Computed values

[PBEsol on r2SCAN geometries] initially clean Cu(111) with 4.6 H atoms added per nm², recoil ejection of Cu from the surface, kick along the outward normal to the Cu atom, which has 9 Cu-Cu and 2 Cu-H bonds to the surface and lies 0.91 Å below the highest atom, 0.66 nm² cell at 0 K (remark: the same calculation in r2SCAN missed its lab check on differences between elements' cohesive energies): vertical dissociation energy for removing a neutral copper atom at fixed geometry = 5.26 eV
[DFT (r2SCAN)] monoclinic hafnium(IV) oxide, La–F complex (La_Hf–F_O), charge -2, on the O site with 3 Hf at 2.04 to 2.14 Å (remark: such values missed their lab check, which had only other elements; the frozen core may make Hf's shifts 10 to 20% too large): initial-state chemical shift of the hafnium 4f binding energy for one atom 2.4 Å from the centre of the defect, referenced to the perfect lattice = -0.44 eV, initial-state chemical shift of the hafnium 4f binding energy for one atom 2.5 Å from the centre of the defect, referenced to the perfect lattice = -0.56 eV, initial-state chemical shift of the hafnium 4f binding energy for one atom 3.4 Å from the centre of the defect, referenced to the perfect lattice = -0.26 eV, initial-state chemical shift of the hafnium 4f binding energy for one atom 4.0 Å from the centre of the defect, referenced to the perfect lattice = -0.53 eV